We ran r2SCAN on Ni3Zn [Pmmn, No. 59] and found that its electron occupation of the 3d subshell per nickel atom is 8.9, its nickel 3d band centre (filled states only, Fermi level at zero) is -2.03 eV, its electron occupation of the 3d subshell per zinc atom is 10 and its zinc 3d band centre (filled states only, Fermi level at zero) is -7.36 eV.
When Sr2MnPt7P3 [I-4m2, No. 119] is calculated with r2SCAN, the resistivity–mean free path product along the worst axis is 149 ×10⁻¹⁶ Ω m² and the transport spin polarisation is 31 %.
When W5NiIr4 [P4/mmm, No. 123] is calculated with r2SCAN, the ħω_p (intraband, unscreened) is 6.17 eV, the lowest of the three principal unscreened plasma energies is 4.46 eV, the percentage of solar radiation absorbed by an opaque slab is 37 %, the luminous transmittance T_lum for a 10 nm thin film is 15 %, the spectral width of the indefinite-permittivity range is 0.00 eV and the average interband contribution to Im(ε) in the 800–2500 nm range is 35.
When Rb2CaYbSb2 [P-4m2, No. 115] is calculated with r²SCAN+rVV10 shifted to the HSE06 gap, the calculated absorption onset relative to the band gap is 0.08 eV, the absorption threshold for vertical transitions at α = 10 μm⁻¹ is 2.49 eV, the 589 nm absorption coefficient due to k-conserving transitions is 6.1 per μm and the limiting efficiency of a 0.5-micrometre-thick solar cell based on the direct absorption spectrum is 22.3 %.
When Sr(OH)I·4H2O [P-1, No. 2] is calculated with r²SCAN+rVV10, the effective mass of holes at 15° to the ac-plane normal is 0.74 mₑ and the mh at 15° to [100] is 8.5 mₑ.
We ran r2SCAN on LaY3Mg2 [P4/mmm, No. 123] and found that its local magnetic moment on La is 0.07 μ_B.
We ran r2SCAN on Sc2AuGa [P4/mmm, No. 123] and found that its real dielectric function ε1(633 nm) is -2.6 and its imaginary part of the dielectric constant at a wavelength of 633 nm is 17.
When SrCa3Ir [C2/m, No. 12] is calculated with r2SCAN, the volume-normalized absorption cross section of a small nanosphere in water (400–700 nm) is 38 μm²/μm³ and the volume-normalized absorption cross section of a small nanosphere in water (700–1350 nm) is 7.5 μm²/μm³.
We ran r2SCAN on CrRuIr6 [P4/mmm, No. 123] and found that its N(EF) is 0.72 per eV per atom.
We ran r2SCAN on YbAgO2 [R-3m, No. 166] and found that its hole effective mass in the ab plane is 1.9 mₑ and its c-axis hole mass mh,c is 7.5 mₑ.
When K3TeO3F3 [R3, No. 146] is calculated with r2SCAN, the calculated Eg^dir (with SOC) is 3.56 eV.
We ran r2SCAN on YMnGe [P4/nmm] and found that its Bader partial charge averaged over Y sites is 1.50 e, its Bader partial charge averaged over Mn sites is 0.34 e and its Bader partial charge averaged over Ge sites is -1.84 e.